We ran r²SCAN on orthorhombic Sr4Sn3Si (No. 25) and found that its density of states within about 0.4 eV of the Fermi level is 0.396 states/eV per atom. We ran LDA (VWN) on Rh6SnPb (Cmmm) and found that its density of states within about 0.4 eV of the Fermi level is 1.128 states/eV per atom. When a neutral vacant Cu site (Va_Cu) in tetragonal Co3CuAl2 (No. 99) (supercell size: 24 atoms) is calculated with HSE06, the density of states within about 0.4 eV of the Fermi level is 0.295 states/eV per atom, the spin polarisation near the Fermi level is -18.39 %, the net spin moment of the cell is 18.92 μB and the largest spin moment on one atom is 1.905 μB. When Br substituting for S (Br_S) (site 2 of 7) in monoclinic Ta3WS7Se (No. 8) (1 in every 21 substituted) is calculated with r²SCAN, the density of states within about 0.4 eV of the Fermi level is 0.467 states/eV per atom. When a neutral vacant Al site (Va_Al) (next to 2 N) in triclinic Ga2Al2NP3 (No. 1) (32-atom host supercell, chemical potentials taken from the elemental phases) is calculated with PET-OMat-S (machine-learned potential), the formation energy is 4.0 eV. We ran mBEEF on Cl substituting for Se (Cl_Se) (site 2 of 9) in a sheet of HfSn4SSe9 (1 in every 18 substituted) (remark: doubtful) and found that its work function is 5.5 eV. When Mg2Cd3SSe4 (R3m) is calculated with HSE06, the calculated smallest direct gap is 2.018 eV. When AlGe2Sb (I-42d) is calculated with PET-OMat-S (machine-learned potential), the bulk modulus is 50 GPa.